Simulation summary

tetragonal Al5 Cu4 Ir1 [P4/m] was studied in r2SCAN, where its formation energy equals -0.4 eV/atom.
Within SevenNet-l3i5 (machine-learned potential), orthorhombic Mn2 Ni3 Rh1 Sc2 [Fmmm] is found to have a formation energy of -0.4 eV/atom.
Within r²SCAN+D3(BJ), ScBi3Se4Cl4 [Cm] is found to have a formation energy of -1.1 eV/atom.
hexagonal Ga1 Pt1 Zn2 [P6_3/mmc] was studied in r²SCAN+SOC, where its formation energy equals -0.4 eV/atom.
Within SevenNet-0 (machine-learned potential), tetragonal Al1 Cs2 H5 [P4/mmm] is found to have a formation energy of -0.3 eV/atom.
monoclinic Ge2 Pt1 S3 Se3 [Cm] was studied in LDA (remark: doubtful: it includes the strain energy of another functional's geometry), where its formation energy equals -0.4 eV/atom.
rhombohedral Cd1 Mg1 Te3 Zn1 [R3m] was studied in LDA, where its formation energy equals -0.4 eV/atom.
monoclinic Al4 As1 N1 P2 [Pm] was studied in PET-MAD-S 1.6 (machine-learned potential), where its formation energy equals -0.7 eV/atom.
Within MS1, orthorhombic Al1 B1 P2 [Pmc2_1] is found to have a formation energy of -0.4 eV/atom.
Within r²SCAN+rVV10, monoclinic Ge1 O8 Si2 Sn1 [P2/m] is found to have a formation energy of -2.3 eV/atom.
monoclinic K2 Sc1 Te4 Y1 [P2/m] was studied in PBEsol, where its formation energy equals -1.3 eV/atom.
Within r2SCAN, orthorhombic C2 Ge1 Si9 [Pmm2] is found to have a formation energy of 0.2 eV/atom.
Within r2SCAN, triclinic Cl4 Sr1 [P-1] is found to have a formation energy of -1.7 eV/atom.
orthorhombic C1 N3 Nb2 Zr2 [Cmmm] was studied in PBEsol+SOC (remark: doubtful: it includes the strain energy of another functional's geometry), where its formation energy equals -1.3 eV/atom.
Within optPBE-vdW, γ-Ba4Ta2O9 [P6_3/m] (remark: doubtful: it includes the strain energy of another functional's geometry) is found to have a formation energy of -3.2 eV/atom.
Within HSE06, orthorhombic Ir1 Ni1 Rh1 Ta1 [Pmmm] (remark: doubtful: it includes the strain energy of another functional's geometry) is found to have a formation energy of -0.6 eV/atom.
Ag2HgGeSe3Te [Cm] was studied in r²SCAN+SOC (remark: doubtful: it includes the strain energy of another functional's geometry), where its formation energy equals -0.2 eV/atom.
hexagonal As1 K1 Zn1 [P-6m2] was studied in PBEsol+D3(BJ), where its formation energy equals -0.4 eV/atom.
Within r2SCAN, stannite Cu2ZnGeTe4 is found to have a formation energy of -0.2 eV/atom.
In3Sb2 [P-3m1] was studied in LDA, where its formation energy equals 0.0 eV/atom.
Within PBEsol, cubic Sn1 Te8 V4 [F-43m] is found to have a formation energy of -0.3 eV/atom.
Within SCAN, hexagonal Sc2 Se1 Te1 [P-6m2] is found to have a formation energy of -1.5 eV/atom.
tetragonal Fe1 Hf2 Rh1 [P4/mmm] was studied in r²SCAN+rVV10 (remark: doubtful: it includes the strain energy of another functional's geometry), where its formation energy equals -0.6 eV/atom.
rhombohedral Ge1 I6 Na2 Sr1 [R3] was studied in r²SCAN+D3(BJ) (remark: doubtful: it includes the strain energy of another functional's geometry), where its formation energy equals -1.5 eV/atom.
Within PBEsol, trigonal Ba3 In2 O9 W1 [P-3m1] is found to have a formation energy of -2.4 eV/atom.
cubic In1 Mg1 Rh1 Ti1 [F-43m] was studied in PET-OMat-S+D3(BJ) (machine-learned potential), where its formation energy equals -0.4 eV/atom.
hexagonal Hf2 N1 Se1 [P6_3/mmc] was studied in SCAN (remark: doubtful: it includes the strain energy of another functional's geometry), where its formation energy equals -1.5 eV/atom.
Within r2SCAN, orthorhombic As2 Ga4 In1 Sb3 [Imm2] is found to have a formation energy of -0.3 eV/atom.
tetragonal Ca1 Ni1 Pt1 Si2 [I-4m2] was studied in optPBE-vdW, where its formation energy equals -0.8 eV/atom.
orthorhombic Ag2 Cd1 Pb1 Se2 Te2 [Fmm2] was studied in r²SCAN+rVV10, where its formation energy equals -0.2 eV/atom.
Within r2SCAN, orthorhombic Ag1 Al2 Ca1 Zn1 [Imm2] is found to have a formation energy of -0.2 eV/atom.
InGa4As5 [R3m] was studied in PET-OMat-S (machine-learned potential), where its formation energy equals -0.3 eV/atom.